Calculated properties

Within DFT-HSE06, an As monovacancy near the interface of HfO2-capped, In-terminated InAs(001) (8.1 Å deep in InAs, measured from interface 1 (upper cation-terminated (001) face of InAs against HfO2), 4 In neighbours) (remark: one site in one model; one charge is only metastable; this method missed its lab check; includes rebonding) is found to have a vertical charge transition level above the InAs VBM (charge 0 → -1) of 0.91 eV, an ionic relaxation energy in charge state -1 after a vertical transition from charge state 0 of 0.34 eV, a vertical charge transition level above the InAs VBM (charge -1 → 0) of 0.04 eV, an ionic relaxation energy in charge state 0 after a vertical transition from charge state -1 of 0.53 eV and a ΔQ (0/-1) of 18.0 amu^½ Å.

an As monovacancy near the interface of Al2O3-capped, In-terminated InAs(001) (2.0 Å deep in InAs, measured from interface 1 (upper cation-terminated (001) face of InAs against Al2O3), 4 In neighbours) was studied in DFT-HSE06 (remark: one site in one model; one charge is only metastable; a nearby site is lower; a lower state of another sort isn't counted; includes a wider rearrangement of the stack; the defect moves or rebonds away from this site; not converged with the cell's size; a charge may be bound only by the small cell; this method missed its lab check), where its vertical charge transition level above the InAs VBM (charge 0 → +1) equals 0.90 eV, its ionic relaxation energy in charge state +1 after a vertical transition from charge state 0 equals 0.21 eV and its ΔQ (+1/0) equals 4.0 amu^½ Å.